Relaxed structures from a DFT study of the step F* + SiF3* → SiF4 (earlier: SiF4 dissociates at its bond to F) on bare Mo(110)

They can include metastable forms, forms that only their symmetry keeps from distorting, and reference structures, such as a clean host or a free molecule. Many lattices were held, and may come from another functional. Learned potentials proposed many of the starting structures, and made any amorphous part.

A slab (4 F, 64 Mo and 1 Si atoms), relaxed in r2SCAN+rVV10 with the first 32 atoms held:
69
Lattice="10.8912 0 0 -3.6304 10.2683 0 0 0 20" pbc="T T F"
Mo 0.908 1.284 4.75
Mo 3.63 1.284 4.75
Mo 6.353 1.284 4.75
Mo 9.076 1.284 4.75
Mo 0 3.851 4.75
Mo 2.723 3.851 4.75
Mo 5.446 3.851 4.75
Mo 8.168 3.851 4.75
Mo -0.908 6.418 4.75
Mo 1.815 6.418 4.75
Mo 4.538 6.418 4.75
Mo 7.261 6.418 4.75
Mo -1.815 8.985 4.75
Mo 0.908 8.985 4.75
Mo 3.63 8.985 4.75
Mo 6.353 8.985 4.75
Mo 0 0 6.973
Mo 2.723 0 6.973
Mo 5.446 0 6.973
Mo 8.168 0 6.973
Mo -0.908 2.567 6.973
Mo 1.815 2.567 6.973
Mo 4.538 2.567 6.973
Mo 7.261 2.567 6.973
Mo -1.815 5.134 6.973
Mo 0.908 5.134 6.973
Mo 3.63 5.134 6.973
Mo 6.353 5.134 6.973
Mo -2.723 7.701 6.973
Mo 0 7.701 6.973
Mo 2.723 7.701 6.973
Mo 5.446 7.701 6.973
Mo 0.92 1.281 9.211
Mo 3.639 1.278 9.226
Mo 6.366 1.276 9.217
Mo 9.088 1.303 9.185
Mo 2.723 3.842 9.211
Mo 5.462 3.849 9.195
Mo 0.003 3.856 9.19
Mo 8.162 3.854 9.209
Mo -0.909 6.415 9.213
Mo 1.811 6.411 9.202
Mo 4.54 6.414 9.197
Mo 7.256 6.421 9.21
Mo -1.814 8.977 9.198
Mo 0.901 8.983 9.202
Mo 3.621 8.968 9.18
Mo 6.353 8.988 9.205
Mo -0.867 2.546 11.305
Mo 4.563 2.577 11.324
Mo -1.803 5.142 11.312
Mo 0.934 5.112 11.326
Mo 3.635 5.152 11.314
Mo 6.348 5.158 11.319
Mo -2.722 7.706 11.329
Mo -0.024 7.726 11.322
Mo 2.729 7.687 11.307
Mo 5.458 7.693 11.337
Mo 7.245 10.257 11.324
Mo 1.741 2.614 11.356
Mo 7.219 2.591 11.368
Mo -0.888 10.223 11.356
Mo 1.873 10.2 11.375
Mo 4.564 10.261 11.363
F 3.046 1.695 12.791
Si 7.227 0.664 13.555
F 5.605 0.294 13.709
F 7.097 2.303 13.765
F 7.779 0.203 14.969

A slab (4 F, 64 Mo and 1 Si atoms), relaxed in rev-vdW-DF2 with the first 32 atoms held:
69
Lattice="10.8912 0 0 -3.6304 10.2683 0 0 0 20" pbc="T T F"
Mo 0.908 1.284 4.75
Mo 3.63 1.284 4.75
Mo 6.353 1.284 4.75
Mo 9.076 1.284 4.75
Mo 0 3.851 4.75
Mo 2.723 3.851 4.75
Mo 5.446 3.851 4.75
Mo 8.168 3.851 4.75
Mo -0.908 6.418 4.75
Mo 1.815 6.418 4.75
Mo 4.538 6.418 4.75
Mo 7.261 6.418 4.75
Mo -1.815 8.985 4.75
Mo 0.908 8.985 4.75
Mo 3.63 8.985 4.75
Mo 6.353 8.985 4.75
Mo 0 0 6.973
Mo 2.723 0 6.973
Mo 5.446 0 6.973
Mo 8.168 0 6.973
Mo -0.908 2.567 6.973
Mo 1.815 2.567 6.973
Mo 4.538 2.567 6.973
Mo 7.261 2.567 6.973
Mo -1.815 5.134 6.973
Mo 0.908 5.134 6.973
Mo 3.63 5.134 6.973
Mo 6.353 5.134 6.973
Mo -2.723 7.701 6.973
Mo 0 7.701 6.973
Mo 2.723 7.701 6.973
Mo 5.446 7.701 6.973
Mo 0.921 1.281 9.205
Mo 3.638 1.278 9.219
Mo 6.367 1.277 9.214
Mo 9.086 1.302 9.18
Mo 2.723 3.842 9.206
Mo 5.462 3.849 9.191
Mo 0.003 3.855 9.185
Mo 8.162 3.853 9.204
Mo -0.909 6.416 9.207
Mo 1.811 6.412 9.197
Mo 4.54 6.414 9.192
Mo 7.256 6.421 9.204
Mo -1.814 8.976 9.192
Mo 0.901 8.984 9.197
Mo 3.621 8.969 9.175
Mo 6.353 8.989 9.198
Mo -0.872 2.549 11.299
Mo 1.742 2.616 11.349
Mo 4.56 2.572 11.313
Mo -1.801 5.14 11.307
Mo 0.93 5.116 11.321
Mo 3.637 5.152 11.307
Mo 6.348 5.158 11.315
Mo -2.724 7.705 11.323
Mo -0.023 7.722 11.317
Mo 2.728 7.687 11.301
Mo 5.456 7.693 11.331
Mo -0.886 10.228 11.345
Mo 7.248 10.256 11.316
Mo 7.222 2.591 11.361
Mo 1.869 10.203 11.363
Mo 4.57 10.256 11.351
F 3.022 1.707 12.812
Si 7.258 0.643 13.563
F 5.617 0.26 13.717
F 7.119 2.304 13.771
F 7.816 0.182 14.995

A slab (4 F, 64 Mo and 1 Si atoms), relaxed in PBEsol with the first 32 atoms held:
69
Lattice="10.8912 0 0 -3.6304 10.2683 0 0 0 20" pbc="T T F"
Mo 0.908 1.284 4.75
Mo 3.63 1.284 4.75
Mo 6.353 1.284 4.75
Mo 9.076 1.284 4.75
Mo 0 3.851 4.75
Mo 2.723 3.851 4.75
Mo 5.446 3.851 4.75
Mo 8.168 3.851 4.75
Mo -0.908 6.418 4.75
Mo 1.815 6.418 4.75
Mo 4.538 6.418 4.75
Mo 7.261 6.418 4.75
Mo -1.815 8.985 4.75
Mo 0.908 8.985 4.75
Mo 3.63 8.985 4.75
Mo 6.353 8.985 4.75
Mo 0 0 6.973
Mo 2.723 0 6.973
Mo 5.446 0 6.973
Mo 8.168 0 6.973
Mo -0.908 2.567 6.973
Mo 1.815 2.567 6.973
Mo 4.538 2.567 6.973
Mo 7.261 2.567 6.973
Mo -1.815 5.134 6.973
Mo 0.908 5.134 6.973
Mo 3.63 5.134 6.973
Mo 6.353 5.134 6.973
Mo -2.723 7.701 6.973
Mo 0 7.701 6.973
Mo 2.723 7.701 6.973
Mo 5.446 7.701 6.973
Mo 0.92 1.28 9.181
Mo 3.639 1.276 9.196
Mo 6.366 1.277 9.189
Mo 9.088 1.305 9.157
Mo 2.724 3.842 9.183
Mo 5.463 3.849 9.169
Mo 0.003 3.855 9.162
Mo 8.163 3.854 9.181
Mo -0.909 6.416 9.184
Mo 1.811 6.412 9.174
Mo 4.54 6.415 9.169
Mo 7.256 6.421 9.181
Mo -1.814 8.976 9.168
Mo 0.901 8.983 9.173
Mo 3.619 8.967 9.152
Mo 6.353 8.988 9.175
Mo -0.869 2.548 11.246
Mo 2.729 7.689 11.25
Mo 1.746 2.612 11.294
Mo 4.558 2.57 11.26
Mo 7.221 2.588 11.313
Mo -1.802 5.141 11.253
Mo 0.931 5.114 11.266
Mo 3.636 5.153 11.253
Mo 6.348 5.158 11.261
Mo -2.724 7.705 11.269
Mo -0.022 7.723 11.262
Mo 5.456 7.693 11.276
Mo -0.886 10.23 11.29
Mo 1.871 10.203 11.318
Mo 4.569 10.256 11.294
Mo 7.246 10.255 11.263
F 3.018 1.708 12.735
Si 7.24 0.66 13.472
F 5.605 0.275 13.636
F 7.095 2.317 13.679
F 7.79 0.218 14.906
